First-principles data

| Formula | Space group | Case | Functional | Formation energy of interstitial H⁺ with the Fermi level at the valence band maximum (H₂ gas reference) [eV] |
|---|---|---|---|---|
| rhombohedral Al1 In3 O6 | #148 | hydrogen in an interstitial position | r2SCAN, against HSE06's band edges | -1.59 |